Computed values

transition-state theory on rev-vdW-DF2//r²SCAN+rVV10 gives bis(ethylcyclopentadienyl)ruthenium adsorbed on a full inhibitor layer of iodoethane (bound by EtI → C2H5* + I*; 2.7 per nm²), less one molecule per cell, on clean (111) surface of copper (A = 1.48 nm², P = 10 Pa) (remark: not checked against measurements; with estimated vibrations) a log10 of the fractional coverage of physisorbed or chemisorbed intact molecules in equilibrium with the gas at 250 °C, not counting reactions of -6.2.
transition-state theory on r²SCAN+rVV10 predicts that butanethiol adsorbed on H-terminated 4H-SiC(0001) (one H per surface Si atom) (A = 0.98 nm², P = 10 Pa) (remark: not checked against measurements; on the hexagonally stacked one of this polytype's two terraces) has a log10 of the fractional coverage of physisorbed or chemisorbed intact molecules in equilibrium with the gas at 250 °C, not counting reactions of -9.6.
transition-state theory on HSE06-D3(BJ)//r²SCAN+rVV10 predicts that bis(ethylcyclopentadienyl)ruthenium adsorbed on a full inhibitor layer of aniline (bound by aniline + OH* → C6H6N* + H2O; 4.2 per nm²), less one molecule per cell, on amorphous HfO₂ surface bearing 6.7 OH groups per nm² (A = 1.19 nm², P = 10 Pa) (remark: not checked against measurements; one patch of a glass that a learned potential made; with estimated vibrations) has a log10 of the fractional coverage of physisorbed or chemisorbed intact molecules in equilibrium with the gas at 250 °C, not counting reactions of -6.9.
transition-state theory on optB88-vdW//r²SCAN+rVV10 gives MoO2Cl2 adsorbed on a full inhibitor layer of diethyl sulfide (bound by Et2S → C2H5S* + C2H5*; 2.2 per nm²), less one molecule per cell, on bare TiN(100) surface (A = 1.78 nm², P = 10 Pa) (remark: not checked against measurements; with estimated vibrations) a log10 of the fractional coverage of physisorbed or chemisorbed intact molecules in equilibrium with the gas at 400 °C, not counting reactions of 0.0.
transition-state theory on ωB97M-V//r²SCAN+rVV10 gives HfCl4 adsorbed on a full inhibitor layer of (dimethylamino)trimethylsilane (bound by SiMe3(NMe2) → SiC4H12N* + CH3*; 0.9 per nm²) on bare amorphous Al2O3 (1.11 nm² cell, gas at 10 Pa) (remark: not checked against measurements; one patch of a glass that a learned potential made; with estimated vibrations) a log10 of the fractional coverage of physisorbed or chemisorbed intact molecules in equilibrium with the gas at 250 °C, not counting reactions of 0.0.
transition-state theory on r²SCAN+rVV10 predicts that HfCl4 adsorbed on a full inhibitor layer of acetic acid (bound by AcOH + NH2* → C2H3O2* + NH3; 4.3 per nm²) on non-crystalline Si₃N₄ with 4.3 surface NH₂ and 4.3 surface NH per square nanometer (A = 1.16 nm², P = 10 Pa) (remark: not checked against measurements; one patch of a glass that a learned potential made; the slab has a lower form; with estimated vibrations) has a log10 of the fractional coverage of physisorbed or chemisorbed intact molecules in equilibrium with the gas at 250 °C, not counting reactions of 0.0.
transition-state theory on rev-vdW-DF2//r²SCAN+rVV10 gives pyridine adsorbed on methylated a-SiO₂ slab modeling SiOCH, bearing 2.8 Si-CH₃ groups and 1.4 OH groups per nm² (A = 1.45 nm², P = 10 Pa) (remark: not checked against measurements; one patch of a glass that a learned potential made; the slab may have a lower form) a log10 of the fractional coverage of physisorbed or chemisorbed intact molecules in equilibrium with the gas at 250 °C, not counting reactions of -5.3.
transition-state theory on optB88-vdW//r²SCAN+rVV10 predicts that Mo(CO)6 adsorbed on a full inhibitor layer of trimethylamine (bound by NMe3 → C3H8N* + ½ H2; 3.3 per nm²) on bare Mo(110) (1.54 nm² cell, gas at 10 Pa) (remark: not checked against measurements; it binds more strongly between the inhibitors; with estimated vibrations) has a log10 of the fractional coverage of physisorbed or chemisorbed intact molecules in equilibrium with the gas at 250 °C, not counting reactions of -6.9.